First-principles data

DFT (r2SCAN) predicts that YTlO3 (R-3) has a mean atomic volume of 14.5 A^3/atom.
hybrid DFT (HSE06) gives CuBTe2 (I-42d) a mean atomic volume of 21.7 A^3/atom.
DFT (PBE) gives La2Si (I4/mcm) a mean atomic volume of 30.0 A^3/atom.
DFT (r2SCAN) predicts that Cs6LaSc(AsO4)4 (Pm) has a mean atomic volume of 18.4 A^3/atom.